Calculated properties

Formula	Space group	System	Functional	Remark	Result
FrZnBi	P-6m2	(11-20) surface, 9.4 Å film	optPBE-vdW	-	computed band gap 0.58 eV
MgHfRh4Zn2	P4/mmm	neutral Mg vacancy, 32-atom cell	r2SCAN	-	density of states within about 0.4 eV of the Fermi level 0.467 states/eV per atom
monoclinic CrAlSe3	P21/m, monoclinic	-	revTPSS	doubtful	mean electron mass 1.44 electron masses
trigonal BeCdZnTe3	P3m1, trigonal	-	PBEsol	-	elastic constant C13 30.55 GPa; elastic constant C33 98.19 GPa; elastic constant C44 19.11 GPa; Poisson's ratio (Hill average) 0.305; longitudinal speed of sound in a polycrystal 3.712 km/s; transverse speed of sound in a polycrystal 1.967 km/s
tetragonal CaPtAl	P4/nmm, tetragonal	-	AM05	-	density of states within about 0.4 eV of the Fermi level 0.518 states/eV per atom
W4Sn2Te7SSe4	P1	-	rev-vdW-DF2	doubtful: the cell and its end members may not have kept one structure	energy of mixing from W2SnS4Se2 and W2SnTe4Se2 in the Cm structure 12.41 meV/atom
triclinic Rb2AlGaSe3S	P1, triclinic	-	PBEsol	-	energy of formation -1.06 eV per atom
Ra2Bi3SbO12	C2	-	r2SCAN	-	energy of formation -1.65 eV per atom
Fe5O8	-	(110) slab, approximately 10 Å thick, with S on the outermost O sites	HSE06	doubtful: the run may have ended in a false, metastable or unconverged electronic or spin state	net moment 1.08 μB per atom
Lu2Pt	Pnma	(010) surface, 4.6 Å film	CHGNet 0.3.0 (machine-learned potential)	-	surface energy 0.75 J/m²
tetragonal Ti3Mn2	P4/mmm, tetragonal	Ni on the Mn site (site 1 of 2), site fraction 1/16	r2SCAN	doubtful	largest spin moment on one atom 2.128 μB
In5AlSb6	P-4m2	neutral Sb vacancy (site 3 of 3), 24-atom cell	PBEsol	-	computed gap between filled and empty levels 0.000 eV